Computed values

Formula & Space group & experiment & Functional & Result \\
\hline
WCrBa$_2$O$_6$ & I4/mmm, No. 139 & - & HSE06 & high-frequency relative permittivity 4.81; index of refraction (n) 2.19; birefringence Δn 0.101; below-bandgap Fresnel reflectance 0.140; electronic polarizability α$_e$ 18.5 Å³ per formula unit \\
taaffeite (Al$_8$BeMg$_3$O$_{16}$) & - & refractive index 1.721 (taaffeite, at 589 nm, single value), size of the birefringence 0.004 (taaffeite, single crystal, natural gem) & r²SCAN & high-frequency relative permittivity 2.92; ε$_0$ − ε$_∞$ 5.08; index of refraction (n) 1.71; birefringence Δn 0.005; below-bandgap Fresnel reflectance 0.068; electronic polarizability α$_e$ 23.8 Å³ per formula unit \\
orthorhombic gallium iron oxide & - & - & r2SCAN+U and HSE06 & high-frequency relative permittivity 4.61; ε$_0$ − ε$_∞$ 12.5; index of refraction (n) 2.15; birefringence Δn 0.070; below-bandgap Fresnel reflectance 0.133; electronic polarizability α$_e$ 6.82 Å³ per formula unit \\
Ca$_2$Ba$_2$P$_2$O & I4/mmm, No. 139 & - & r2SCAN and r2SCAN+rVV10 & high-frequency relative permittivity 7.13; ε$_0$ − ε$_∞$ 14.7; index of refraction (n) 2.67; birefringence Δn 0.258; below-bandgap Fresnel reflectance 0.207; electronic polarizability α$_e$ 28.5 Å³ per formula unit \\
LaCuOS (lanthanum copper oxysulfide) & P4/nmm, No. 129 & - & r²SCAN & high-frequency relative permittivity 6.67; ε$_0$ − ε$_∞$ 14.1; index of refraction (n) 2.58; birefringence Δn 0.199; below-bandgap Fresnel reflectance 0.195; electronic polarizability α$_e$ 10.5 Å³ per formula unit \\
PdMgY$_2$O$_6$ & P2$_1$/c, No. 14 & - & r²SCAN & high-frequency relative permittivity 5.22; ε$_0$ − ε$_∞$ 10.7; index of refraction (n) 2.29; birefringence Δn 0.048; below-bandgap Fresnel reflectance 0.153; electronic polarizability α$_e$ 15.9 Å³ per formula unit \\
ZnAgF$_3$ & Pm-3m, No. 221 & - & HSE06 & high-frequency relative permittivity 2.64; index of refraction (n) 1.62; birefringence Δn 0.000; below-bandgap Fresnel reflectance 0.057; electronic polarizability α$_e$ 5.34 Å³ per formula unit \\
CrLa$_2$O$_6$ & C2/c, No. 15 & - & r²SCAN & high-frequency relative permittivity 4.56; ε$_0$ − ε$_∞$ 12.4; index of refraction (n) 2.13; birefringence Δn 0.030; below-bandgap Fresnel reflectance 0.131; electronic polarizability α$_e$ 16.6 Å³ per formula unit \\
Ag6Mo2O7ClF3 & P3m1 & - & HSE06 & high-frequency relative permittivity 4.06; index of refraction (n) 2.02; birefringence Δn 0.047; below-bandgap Fresnel reflectance 0.113; electronic polarizability α$_e$ 34.2 Å³ per formula unit \\
TiBa$_3$O$_5$ & I4/mcm, No. 140 & - & HSE06 & high-frequency relative permittivity 3.68; index of refraction (n) 1.92; birefringence Δn 0.019; below-bandgap Fresnel reflectance 0.099; electronic polarizability α$_e$ 17.9 Å³ per formula unit \\
monoclinic strontium monoaluminate & - & refractive index 1.663 (at 589 nm, greatest principal value) & HSE06 & high-frequency relative permittivity 2.68; index of refraction (n) 1.64; birefringence Δn 0.011; below-bandgap Fresnel reflectance 0.058; electronic polarizability α$_e$ 8.21 Å³ per formula unit \\
ZrHfSrBaO$_6$ & P2$_1$, No. 4 & - & HSE06 & high-frequency relative permittivity 4.07; index of refraction (n) 2.02; birefringence Δn 0.012; below-bandgap Fresnel reflectance 0.114; electronic polarizability α$_e$ 17.2 Å³ per formula unit \\
AgTbTe$_2$ & P-42$_1$m, No. 113 & - & HSE06 & high-frequency relative permittivity 9.28; index of refraction (n) 3.05; birefringence Δn 0.130; below-bandgap Fresnel reflectance 0.256; electronic polarizability α$_e$ 20.5 Å³ per formula unit \\
Zr$_2$HfSe$_6$ & P-3m1, No. 164 & - & r2SCAN and r2SCAN+rVV10 & high-frequency relative permittivity 10.3; ε$_0$ − ε$_∞$ 25.9; index of refraction (n) 3.21; birefringence Δn 0.996; below-bandgap Fresnel reflectance 0.275; electronic polarizability α$_e$ 41.4 Å³ per formula unit \\
K$_2$CuC$_2$O$_6$ & Fdd2, No. 43 & - & r2SCAN and HSE06 & high-frequency relative permittivity 2.47; ε$_0$ − ε$_∞$ 2.85; index of refraction (n) 1.57; birefringence Δn 0.173; below-bandgap Fresnel reflectance 0.049; electronic polarizability α$_e$ 12.1 Å³ per formula unit \\
MnBa$_2$O$_3$ & C2/c, No. 15 & - & r2SCAN+U and HSE06 & high-frequency relative permittivity 4.01; ε$_0$ − ε$_∞$ 14.1; index of refraction (n) 2.00; birefringence Δn 0.019; below-bandgap Fresnel reflectance 0.112; electronic polarizability α$_e$ 12.8 Å³ per formula unit \\